Simulation summary

RPA@r2SCAN gives tetragonal CaCdTe₂ (No. 123) a formation energy of -1.07 eV per atom.
LDA gives trigonal SnMg₂S₃ (No. 164) (remark: without LO-TO splitting) a highest zone-center phonon of 349 cm⁻¹.
PBEsol predicts that monoclinic ZnSn₂HgSe₄ (No. 12) has a mean distance from the Se site to its 6 nearest neighbours of 2.861 Å.
r2SCAN+rVV10 predicts that tetragonal Ni₅Cr (No. 123) (remark: doubtful: it includes the strain energy of another functional's geometry) has a formation energy of 0.08 eV per atom.
MACE-MPA-0 (machine-learned potential) gives monoclinic TeSe₃O₁₂ (No. 3) a transverse speed of sound in a polycrystal of 2.886 km/s and an elastic Debye temperature of 416.5 K.
rev-vdW-DF2 gives MgIrRhAl (F-43m) a volume of 14.0 Å³ per atom.
PBEsol gives TaHfV2N4 (Pmm2) a volume of 9.9 Å³ per atom.
PET-MAD-S 1.6 (machine-learned potential) predicts that tetragonal In₂GeS (No. 122) has a lowest optical phonon at the zone centre (negative if imaginary) of 34.37 cm⁻¹.
HSE06 predicts that trigonal Cu₂MgS₂ (No. 164) has a formation energy of -0.79 eV per atom.
r2SCAN+rVV10 predicts that trigonal W₂ZrTa₃C₃ (No. 156) has a density of states within about 0.2 eV of the Fermi level of 0.448 states/eV per atom.
r2SCAN+rVV10 gives α-AuTi a density of states within about 0.2 eV of the Fermi level of 0.505 states/eV per atom and a mean Fermi velocity of 4.423 10⁵ m/s.
PET-MAD-S 1.6+D3(BJ) (machine-learned potential) gives AgCd2AlTe4 (I-42m) (at 1.5 GPa) (remark: without LO-TO splitting) a highest zone-center phonon of 314 cm⁻¹.